Simulation summary

Task: estimate the RPBE//rev-vdW-DF2 result for CH₃CHCH₂_ads → CH₃CCH₂_ads + H_ads on aluminum-terminated NiAl(100).
Answer: forward barrier Ea,fwd, referenced to the adsorbed reactant 1.24 eV and transition-state level on the energy profile, with the gas-phase reactant as zero 0.25 eV